Computed values

compound; space group; case; theory; remark; result
AlF_ads + H_ads → Al_ads + HF_ads on the (321) surface of molybdenum; -; -; rev-vdW-DF2; this method missed its lab check; activation energy relative to the separately adsorbed reactants 2.20 eV
α-Al₂O₃(0001)-supported Sb_6 cluster (bare support); -; lowest form found, unreacted with the surface; DFT-PBEsol; the same calculation in r2SCAN+rVV10 missed its lab check; "Eb = [n E_adatom/slab − E_cluster/slab − (n − 1) E_slab]/n 1.64 eV; energy cost of splitting off one atom as an isolated adatom 2.26 eV; Eb/n relative to isolated gas-phase atoms (positive = bound) 2.81 eV; splitting energy into 4-atom + 2-atom adsorbed clusters 1.00 eV; splitting energy into 3-atom + 3-atom adsorbed clusters 1.37 eV"
silicon (001)-2x1 passivated with hydrogen except at the sites involved; -; "reaction SnH2* → Sn* + H2(g) (elimination from an adsorbed fragment; the group's H leaves with one of its own H atoms) bridging neighbouring atoms of two dimers in one row (Si and Si), 2.36 nm² cell"; r²SCAN+rVV10; -; "zero-point correction to the activation barrier -0.09 eV; zero-point correction to the reaction energy (to the separated products) -0.08 eV"
silicon oxycarbide (amorphous, 9 at% C, 0 at% H, model formula Si₄₂C₁₀O₆₄); -; one CO2 molecule, at one cell's bottleneck, in a ring of 7 Si and 7 O atoms, centred 2.27 Å from the nearest atom of the undisturbed glass, closest contact C to O 2.43 Å; r²SCAN+rVV10; "the glass is a bond-switching model; for the intact gas, which may also react with the glass"; "hop distance over the barrier 2.9 Å; maximum net displacement of a glass atom in the jump over the barrier 0.2 Å; ETS − E(shallower site) for that single hop at coarser settings 0.32 eV; barrier height of that single hop above the lower of its two minima, at coarser numerical settings 0.48 eV"
gaseous IrCl2; -; -; ωB97M(2)//PBE0-D3(BJ); spin-orbit coupling is treated only roughly; EBS(MS = 1/2) − E(S = 3/2) 48.5 kJ mol⁻¹
polar orthorhombic (Pca21) ZrO₂ with Nd on 6.25% of the cation sites and compensating vacancies on 1.56% of the O sites; -; stress-free, one quasi-random Zr30Nd2O63 cell, lowest unconstrained path found for polarization reversal in 32 formula units; HSE06 on r²SCAN+rVV10 geometries; 4f levels left out; calculated band-gap energy (at the transition state) 5.1 eV
reaction SiOC(CH3)(CHC(CH3)(O))* → acac* + Si* on Si-terminated PtSi(011) (axes b < a < c); -; acac: acetylacetonate; RPBE//rev-vdW-DF2; not checked against measurements; energy of reaction with all species adsorbed separately 0.14 eV
amorphous SiO₂ surface with an OH density of 4.1 nm⁻²; -; "reaction O-[C6H15Si]* + Hf(NMe2)4 → O-Hf(NMe2)3* + [C6H15Si]NMe2 (Hf(NMe2)4 = tetrakis(dimethylamido)hafnium) at a full inhibitor layer of butyl(dimethylamino)dimethylsilane (bound by SiMe2(nBu)(NMe2) + H* → SiC6H15* + C2H7N; 2.1 per nm²), less one molecule per cell,, 1.45 nm² cell, gas at 10 Pa"; transition-state theory on HSE06-D3(BJ)//r²SCAN+rVV10; "not checked against measurements; an unconfirmed saddle; one patch of a glass that a learned potential made; the slab has a lower form; with estimated vibrations"; log10(k/s⁻¹) from the adsorbed state at 250 °C -11.3
dissociation of adsorbed cyclo[CH₂CH₂CH₂CH₂CHCH] into cyclo[CH₂CH₂CH₂CHCHCH]* and H* on Ru(0001); -; -; optB88-vdW//rev-vdW-DF2; not checked against measurements; energy of reaction with all species adsorbed separately -0.60 eV
aqueous half-reaction [CrF2(H2O)4]⁺ + e⁻ ⇌ [CrF2(H2O)3] + H2O; -; -; ωB97M-V/C-PCM//B3LYP-D4 with no outer waters and a literature proton hydration energy; the same calculation in ωB97M-V/SMD missed its lab check; standard electrode potential vs SHE -0.20 V
one added water molecule (whole or as two hydroxyls) in amorphous In-Zn oxide (In:Zn = 5:1); -; at a site beside a void where it rests at charge 0 as two hydroxyls, with O bonded to Zn at 2.00 Å, In at 2.27 Å, In at 2.28 Å, and O bonded to Zn at 2.10 Å, In at 2.20 Å, In at 2.22 Å; DD-PBE0; "a learned potential made the glass; not checked against measurements, and a related check on crystals missed; one site in one model"; energy of two hydroxyls relative to the intact molecule -0.88 eV
interstitially incorporated Cu in amorphous Y₂Si₂O₇; -; charge +2, mean over cells' lowest sites; DFT-r2SCAN; a learned potential made the glass; "net Bader charge of Cu 1.17 e; spin moment of the whole cell (N↑ − N↓) 1 μ_B"
beta-Si₃N₄; -; substitutional mercury on the silicon site, net spin 2 μB at charge 0 and 1 μB at charge -1; HSE06 + one-dimensional multiphonon theory; "from an extrapolated curve; near or past the s-wave limit, so it only shows fast capture; depends on where the coupling is taken; such values missed their lab check badly, and real capture can be far faster"; "direct NMP hole capture cross section, 300 K, charge state -1 3.5e-13 cm²; direct NMP hole capture cross section, 150 K, charge state -1 5.9e-13 cm²; direct NMP hole capture cross section, 450 K, charge state -1 2.8e-13 cm²; hole trapping coefficient at 300 K via direct multiphonon emission, trap charge state -1 prior to capture 4.1e-06 cm³/s; local Arrhenius activation energy of the cross-section for capturing a hole at charge -1, near 300 K -0.02 eV"
polar orthorhombic (Pca21) ZrO₂ with In on 6.25% of the cation sites and compensating vacancies on 1.56% of the O sites; -; (111) film at 0% biaxial strain, one quasi-random Zr30In2O63 cell, single domain, axis 1 the long one and 3 along the polarization as counted from fluorite; r²SCAN+rVV10; not checked against measurements; "piezoelectric coefficient e33 -1.41 C m⁻²; piezoelectric coefficient e31 -1.47 C m⁻²; piezoelectric coefficient e32 -1.64 C m⁻²; piezoelectric coefficient e15 -0.16 C m⁻²; piezoelectric coefficient e24 0.69 C m⁻²"
Lu₅NiPb₃; P6₃/mcm, no. 193; r2SCAN structure; r²SCAN+SOC; -; average Fermi velocity 3.04 ×10⁵ m/s
H₃PO₄-assisted hydrolysis of the Si–Si bond in the silicon cluster model Si(SiH₃)F₂-SiH₃ in aqueous solution; -; 3 further explicit waters, etchant at 1 mol/L, associative path; ωB97M-V/C-PCM//B3LYP-D4; this method missed its lab check; "Gibbs energy of activation at 25 °C taken as the largest increase from the reactants or any preceding minimum 89.8 kJ mol⁻¹; log10(k_Eyring/s⁻¹) per bond at 25 °C with 1 mol/L etchant -2.9"